Computed values

* FeCo2Ga (Fm-3m), +0.8% biaxial strain in the (001) plane: GGA-PBEsol lowest zone-centre optic mode frequency (negative when imaginary) 214.7 cm^-1
* orthorhombic Li₂SiS₃ (Cmc2₁), at 6 GPa: GGA-PBEsol lowest zone-centre optic mode frequency (negative when imaginary) 73.98 cm^-1, mean clamped-ion dielectric constant 4.814, directionally averaged long-wavelength refractive index 2.194